DFT results

Formula & Symmetry & Case & Method & E$_{pl}$ of the lowest plasmon mode (best-conducting or average polarization) [eV] \\
\hline
Sc$_{2}$Sn$_{7}$ & I$\bar{4}$m2, #119 & wavelength: 633, thickness: 10 & PBEsol, for the best-conducting or the mean polarisation & 14.65 \\
BaPd$_{2}$Sb$_{2}$ & I4/mmm, #139 & - & r2SCAN, for the best-conducting or the mean polarisation & 11.37 \\